First-principles data

Calculations on (diisopropylamino)silane adsorbed on bare Mo(110) (1.12 nm² cell) with rev-vdW-DF2//r²SCAN+rVV10 (remark: this method missed its lab check on desorption) yield a molecular adsorption energy (negative if bound) of -2.91 eV.

Calculations on interstitial H in amorphous In-Ga-Zn oxide (In:Ga:Zn = 2:2:1) with HSE06 (relaxed in HSE06) (remark: a learned potential made the glass; not checked against measurements; the RPA puts such levels lower in energy; some of its traps are shallow in r2SCAN, and may ionise in a larger cell) yield a standard deviation over samples of the transition level (+1/-1, between each charge's most stable site) of 0.22 eV.

Calculations on an isolated system of one neutral tellurium atom and one neutral mercury atom (state: lowest found, energy reference: free atoms) with scalar-relativistic Hartree-Fock (remark: not checked against measurements) yield an interaction energy (2.6 Å apart) of 0.383 eV.

With rev-vdW-DF2, we obtain for adsorbed HCl on tetragonal MoSi<sub>2</sub>(112) (Si termination, 14.5 O/nm² preadsorbed) (supercell area of 1.24 nm²) (remark: the surface itself rearranges; the layer has a lower arrangement that the search missed; may include a further rebuilding of the surface) a Cl-H bond length within the adsorbate of 1.30 Å.

With r²SCAN, we obtain for S substituting for Al at the Σ5 (310)[001] symmetric tilt grain boundary in CsCl-type NiAl (substituting on the most compressed Al site, one solute atom per 0.78 nm²) (remark: not checked against measurements) a segregation energy from a substitutional site in bulk NiAl (negative if bound) of -0.37 eV.

Calculations on adsorbed Nb cluster of size n = 4 on Ru(0001) (lowest-energy geometry found, no chemical reaction with the support) with RPBE (remark: the same calculation in r2SCAN+rVV10 missed its lab check) yield a binding energy per atom against isolated adatoms (positive if bound) of -0.13 eV, an energy to detach one atom as an isolated adatom of -0.32 eV, an energy per atom relative to the bulk metal of 0.13 eV, a binding energy per atom against free atoms (positive if bound) of 6.26 eV and an energy to split into adsorbed clusters of 2 and 2 atoms of -0.22 eV.

Calculations on the aqueous cleavage of the Si-N bond of Si(NH2)2F-NHSiH3 (a cluster model of silicon nitride) by water (helped by ethylenediamine) (3 further explicit waters, etchant at 1 mol/L, associative path) with LC-ωPBE-D3(BJ)/SMD//B3LYP-D4 (remark: this method missed its lab check; probably overstates the barrier, as another protonated group would leave first; ωB97M-V's Si-N barriers are far below those from measured etch rates) yield a Gibbs energy barrier at 25 °C (largest rise from the reactants or any minimum reached first, even off the path) of 51.4 kJ/mol and a log10 of the Eyring rate per bond in s⁻¹ (25 °C, 1 mol/L of etchant) of 3.8.

Calculations on an isolated system of one neutral zinc atom and one neutral germanium atom (lowest unrestricted SCF solution located) with scalar-relativistic r²SCAN yield a net number of unpaired spins (0.25 Å apart) of 0.00, a net number of unpaired spins (0.3 Å apart) of 0.00, a net number of unpaired spins (0.35 Å apart) of 2, a net number of unpaired spins (0.4 Å apart) of 2, a net number of unpaired spins (0.45 Å apart) of 2 and a net number of unpaired spins (0.5 Å apart) of 0.00.

Calculations on F<sub>i</sub> diffusion in N1 Ti2 (space group P4<sub>2</sub>/mnm) (parallel to [001], where diffusion is fastest, HF and H<sub>2</sub> partial pressures of 1 bar each, dilute-solution approximation, ignoring compound formation) with RPBE + harmonic transition-state theory on rescaled r²SCAN geometries and vibrations (remark: not checked against measurements) yield a log10 of the permeability in atoms/(m s) (100 °C) of 7.6, a log10 of the permeability in atoms/(m s) (400 °C) of 11.9 and a log10 of the permeability in atoms/(m s) (800 °C) of 14.0.

Calculations on the product complex of the gas-phase protolysis Rh(acac)(cod) + HCl → Rh(cod)Cl + Hacac (singlet; Hacac: acetylacetone (enol), acac: acetylacetonate, cod: 1,5-cyclooctadiene) with ωB97X-D3(BJ) yield a H-O distance (bond that the reaction forms) of 1.00 Å and a H-O Mayer bond order (bond that the reaction forms) of 0.90.

With scalar-relativistic r²SCAN, we obtain for an isolated system of one neutral krypton atom and one neutral iridium atom (lowest unrestricted SCF solution located) a net number of unpaired spins (2.4 Å apart) of 3, a net number of unpaired spins (2.6 Å apart) of 3 and a net number of unpaired spins (2.8 Å apart) of 3.

With r²SCAN+rVV10, we obtain for the reaction HF(g) → HF(surface, split or whole) on initially clean monoclinic HfO<sub>2</sub>(-111) with 6.9 HF per nm² adsorbed (1.31 nm² supercell) (remark: not checked against measurements; a rebuilt layer, which a real surface needn't reach) a mean reaction energy (from zero up to this coverage) of -1.90 eV and a mean reaction energy (from 5.3 per nm² up to this coverage) of -1.69 eV.

Calculations on an In atom (bonded to 6 O; to 5 O without the defect; 2.52 Å from the defect) at interstitial H (charge -1; as a hydroxyl; nearest metals Ga at 2.5 Å, In at 2.5 Å, In at 2.6 Å, In at 2.7 Å and Zn at 2.8 Å) in amorphous In-Ga-Zn-O (In:Ga:Zn = 1:1:4) with HSE06 on r²SCAN geometries (remark: such values missed their lab check, which had only other elements; a learned potential made the glass; it may ionize in a larger cell; metals trap two of the electrons, and in HSE06 such forms are almost never as stable as charge +1; includes a lasting rearrangement of the glass) yield a quadrupole coupling C_Q of ¹¹⁵In of -204 MHz.

Calculations on gaseous RhCl(CO)3 (name: tricarbonylchlororhodium) with binary-encounter-Bethe (BEB) theory on Hartree-Fock orbitals with an ωB97M-V threshold (remark: not checked against measurements; Hartree-Fock's electronic state may differ from DFT's) yield a peak total electron-impact ionization cross section of 15.4 Å² and an electron energy at the peak of the ionization cross section of 88 eV.

Calculations on the gas-phase dissociative electron attachment e⁻ + Nb(NtBu)H3 → NbH3 + NtBu⁻ with r²SCAN-D4//ωB97X-D3(BJ) (remark: not checked against measurements; a structure keeps a stray imaginary mode) yield a thermochemical threshold energy at 0 K of 5.56 eV.

Calculations on the dissociation of MoH(CO)2⁻ into Mo(CO)2⁻ and H in the gas phase with ωB97M-V//ωB97X-D3(BJ) (remark: not checked against measurements; unsure, as CCSD(T) disagrees; a ground state's spin is unsure) yield a dissociation energy at 0 K of 3.28 eV.

Calculations on the reaction 1/2 [IrCl3]2(g) + 1/2 SiH4(g) → Ir(s) + 1/2 SiHCl3(g) + 3/2 HCl(g) with optB88-vdW//rev-vdW-DF2 (remark: this method missed its lab check, putting depositions too far uphill) yield an electronic reaction energy of -2.93 eV, a reaction free energy with each gas at 1 bar (200 °C) of -3.55 eV, a reaction free energy with each gas at 1 bar (300 °C) of -3.68 eV and a reaction free energy with each gas at 1 bar (400 °C) of -3.80 eV.

With r²SCAN + transition-state theory, we obtain for V_O defect in amorphous In-Ga-Zn oxide, In/Ga/Zn = 3/1/1 (per-site values, averaged) (remark: a learned potential made the glass; not checked against measurements) a log10 of the lowest-barrier hop's rate per second (charge +2, the vacancy moves, at 100 °C) of 5.7, a log10 of the lowest-barrier hop's rate per second (charge +2, the vacancy moves, at 250 °C) of 7.8 and a log10 of the lowest-barrier hop's rate per second (charge +2, the vacancy moves, at 400 °C) of 9.0.

Calculations on the gas-phase oxidative addition Rh(MeCp) + H2O → RhH(MeCp)(OH) with ωB97M-V//ωB97X-D3(BJ) yield a Eckart tunneling factor at the highest transition state (100 °C, singlet path) of 2.7, a Eckart tunneling factor at the highest transition state (200 °C, singlet path) of 1.8, a Eckart tunneling factor at the highest transition state (300 °C, singlet path) of 1.5 and a Eckart tunneling factor at the highest transition state (400 °C, singlet path) of 1.3.

Calculations on an isolated system of one neutral manganese atom and one neutral lanthanum atom (lowest state identified, atoms colliding head-on, vs. initial relative kinetic energy) with scalar-relativistic CCSD(T) (remark: not checked against measurements) yield a distance of closest approach (at 10 eV) of 1.523 Å, a distance of closest approach (at 30 eV) of 1.315 Å, a distance of closest approach (at 100 eV) of 1.069 Å, a distance of closest approach (at 300 eV) of 0.853 Å, a distance of closest approach (at 1000 eV) of 0.620 Å and a distance of closest approach (at 3000 eV) of 0.4459 Å.

With r²SCAN with HSE06 band edges + a hydrogenic model with r²SCAN's band mass, we obtain for Ta on Ti's site in tetragonal BaTiO3 (space group P4mm) (remark: the perfect host is probably unstable at 0 K; spin-orbit coupling matters here, and is left out; less sure for a partly filled d or f shell; the host's gap is unsure; this method missed its lab check) a transition level above valence band (+1/0) of 3.31 eV and a transition level below conduction band (+1/0) of 0.00 eV.

With optB88-vdW//rev-vdW-DF2, we obtain for the reaction SiH3Br* → SiH2Br* + H* on Si-terminated C54-TiSi2(111) (remark: not checked against measurements; a pose with a barely broken bond is lower) a reaction energy (each species adsorbed separately) of -0.50 eV.

With r²SCAN+rVV10, we obtain for a 180° domain wall of (010) orientation in Hf<sub>0.964</sub>La<sub>0.018</sub>Ta<sub>0.018</sub>O<sub>2</sub> in its polar orthorhombic Pca2_1 structure (wall type with switched tetragonal distortion and zero relative shift of the polar layers, equivalent locally to Pbca, one random distribution of the cations, 168 sites in the model) (remark: not checked against measurements; its three steps pass no La) a mean barrier for the wall to move one step, held flat (with oxygen crossing the cation plane) of 289 mJ/m².

With ωB97X-D3(BJ), we obtain for gaseous Sn(OH)2⁻ (doublet, anion of: dihydroxotin) a Hirshfeld charge on the Sn atom of -0.21 e, a Hirshfeld charge on each hydroxo ligand of -0.39 e, a Hirshfeld spin population on the Sn atom of 0.90 and a Hirshfeld spin population on each hydroxo ligand of 0.05.